Computed values

Q: What does r²SCAN give for intermetallic MgPt2Zn (space group P4/mmm)?
A: The reflectance (450 nm) is 52 %, the reflectance (550 nm) is 58 %, the reflectance (633 nm) is 60 % and the reflectance (650 nm) is 61 %.